DFT results

Task: estimate the r2SCAN meta-GGA result for AgNi23Co8 (P4/mmm).
Answer: maximum local moment m_max 2.07 μB, saturation magnetisation μ_0M_s 1.10 T, absolute value of the spin polarization at EF 73 % and ferromagnetic stabilization energy relative to the lowest competing magnetic order 61 meV per magnetic atom

Q: What does learned potential, on a structure that it relaxed and DFT didn't give for Ce2CN3Cl (201) (Cmmm) (slab: large)?
A: The MLIP adsorption energy of O (MLIP-relaxed structure, no DFT relaxation) is -0.349 eV.

Q: What does r2SCAN meta-GGA give for Cs2NaGdI6 (Fm-3m)?
A: The calculated density is 4.30 g/cm3, the ΔE vs. competing phases is 2 meV atom⁻¹ and the atomization energy per atom is 3.09 eV/atom.

Task: estimate the r2SCAN+rVV10 result for Al2Te5 (C2/m).
Answer: rigidity modulus 13 GPa and Young modulus 33 GPa

Q: What does r2SCAN, against HSE06's band edges give for Co in an interstitial position in TiPtSr2O6 (I4/m)?
A: The deepest defect level measured from the nearest band edge is 0.84 eV.

Q: What does r2SCAN meta-GGA give for AlFe2Tm (Pmma)?
A: The formation energy is -0.26 eV/atom.

Q: What does RPBE give for AlTi2HfN (130) (Cmcm)?
A: The E_ads of CO (RPBE) is -2.572 eV.

Task: estimate the r2SCAN meta-GGA result for Ti3Zr12PdPb16O48 (101) (P1).
Answer: specific surface energy 0.83 J/m^2